Calculated properties

| Compound | Symmetry | System | Method | Remark | Result |
|---|---|---|---|---|---|
| Sb4Se3 | R-3m | Te substituting for Se (site 3 of 3), 16.7% Te | r2SCAN+D3(BJ) | - | N(E) within ~0.4 eV of EF 0.098 states/eV per atom |
| Rh3 W1 | P63/mmc | palladium substitutional on rhodium, 1 in 18 | HSE03 | doubtful: the average over energy may be far from the value at the Fermi level itself, and can even change the other way | N(E) within ~0.4 eV of EF 0.597 states/eV per atom |
| Ga2 Hg1 Po4 | I-42m | - | PBEsol | - | Hill shear modulus 12.73 GPa; E_VRH 33.80 GPa; elastic constant C11 47.82 GPa; elastic constant C12 35.57 GPa; elastic constant C13 23.75 GPa; elastic constant C33 39.35 GPa |
| MgIn2SnO6 | R3 | - | HSE06 | - | calculated largest spacing between adjacent energy levels near the Fermi level 3.418 eV; calculated gap between the highest occupied and lowest unoccupied levels 3.418 eV |
| Ag2 Cr2 Mn1 S6 | C2/m | (110) slab, 10.1 Å film | PET-OMat-S (machine-learned potential) | - | γ_surf 0.62 J/m² |
| As1 Fe1 | - | (001)-oriented film, about 9 Å thick | HISS | not the ground state | calculated band gap 0.00 eV |
| Ir1 O4 Rb4 | C2/m | neutral rubidium vacancy (6-fold site), 36-atom cell, from the pure elements | SevenNet-l3i5 (machine-learned potential) | - | ΔEf 1.88 eV |
| Ba4 O5 Y1 | I4 | - | WC | - | N(E) within ~0.4 eV of EF 0.219 states/eV per atom |
| Cu1 Ti5 | Cmmm | (100) slab, 8.0 Å film | PBEsol | - | γ_surf 1.91 J/m² |
| Ca1 Ga4 O7 | C2/c | rhodium substitutional on gallium (site 2 of 2), 1 in 8 | GW (G0W0@r2SCAN) | - | calculated gap between the highest occupied and lowest unoccupied levels 2.626 eV |
| As3 Sc8 Se1 Te3 | R-3m | - | SCAN+rVV10 | - | N(E) within ~0.4 eV of EF 0.507 states/eV per atom |
| ordered LaAl0.75Ga0.25 | C2/m | - | PET-OMAD-S (machine-learned potential) | - | cell volume per atom 25.0 Å³/atom |